Simulation summary

crystal  symmetry  case  functional  remark  formation energy [eV]
CrN2Nb2Ru  P4mm, #99  neutral antisite ruthenium on the chromium sublattice, relative to the pure elements, supercell of 24 atoms  r2SCAN  -  0.47
AlSn2Zr5  C2/c, #15  neutral zirconium interstitial, relative to the pure elements, supercell of 32 atoms  MS-B86bl  doubtful: it includes the strain energy of another functional's geometry  3.42
Fe2Mg  P6_3/mmc, #194  neutral vacancy on the magnesium sublattice, 36-site supercell, μ_Mg at the Mg-rich limit  PBEsol  -  2.75
RhPd4  R-3m  neutral Pd vacancy (next to 12 Pd), 35-atom cell, Pd-rich  BEEF-vdW  doubtful: it includes the strain energy of another functional's geometry  0.90
AuPdRhZr  Pmmm, #47  neutral antisite gold on the palladium sublattice, relative to the pure elements, supercell of 32 atoms  MACE-MPA-0 (machine-learned potential)  -  0.71
Ni8Ru  I4/mmm, #139  neutral antisite ruthenium on the nickel sublattice (next to 11 Ni and 1 Ru), 27-site supercell, μ_Ni at the Ni-rich limit  PBEsol  -  -0.10
Ga2O4Sr  Ama2, #40  neutral oxygen interstitial, relative to the pure elements, supercell of 42 atoms  PBEsol  -  2.03
NbP2Ta  Pc, #7  neutral antisite tantalum on the phosphorus sublattice (site 2 of 2), relative to the pure elements, supercell of 32 atoms  PET-MAD-S 1.6 (machine-learned potential)  -  5.31
SbScSe2Te  P1, #1  neutral vacancy on the scandium sublattice (next to 3 Se and 3 Te), relative to the pure elements, supercell of 30 atoms  HSE06+D3(BJ)  doubtful: it includes the strain energy of another functional's geometry  5.40
Mo3S4Te4W  Pmm2, #25  neutral vacancy on the molybdenum sublattice (next to 2 S and 4 Te), relative to the pure elements, supercell of 24 atoms  r2SCAN  doubtful: it includes the strain energy of another functional's geometry  4.01
MoNb2P5Ta2  P-6m2, #187  neutral tantalum interstitial, relative to the pure elements, supercell of 30 atoms  r2SCAN+SOC  doubtful: it includes the strain energy of another functional's geometry  7.13
Cd2MgSe5Sn2  Cm, #8  neutral vacancy on the selenium sublattice (next to 3 Cd and 3 Mg), relative to the pure elements, supercell of 30 atoms  rMS-RPBEl  doubtful: it includes the strain energy of another functional's geometry  2.23
Ba3Nb2O9Y  P-3m1, #164  neutral vacancy on the niobium sublattice, relative to the pure elements, supercell of 30 atoms  HSE06  doubtful: it includes the strain energy of another functional's geometry  14.04
NiPV  P-62m, #189  neutral antisite vanadium on the phosphorus sublattice (9-fold site), relative to the pure elements, supercell of 27 atoms  HSE06  doubtful: it includes the strain energy of another functional's geometry  3.47
C2Hf3Sn2Zr  P3m1, #156  neutral vacancy on the carbon sublattice (next to 3 Hf and 3 Zr), relative to the pure elements, supercell of 32 atoms  r2SCAN+SOC  -  3.39
Ba3CaSe4  P4/mmm  neutral Ca vacancy, 32-atom cell, from the pure elements  r2SCAN  -  6.77